First-principles data

Compound  Symmetry  Theory  r2SCAN superconducting gap anisotropy on the Fermi surface [%]  ξ$_0$ (clean limit, r2SCAN) [nm]  Clean-limit London penetration depth (r2SCAN) [nm]  Electron–phonon coupling constant times mean square phonon energy in r2SCAN [meV²]  Logarithmic average phonon frequency ω$_{log}$ in r2SCAN [meV]
SrBi$_3$  Pm$\bar{3}$m, No. 221  r²SCAN  34  111  46  39  4.2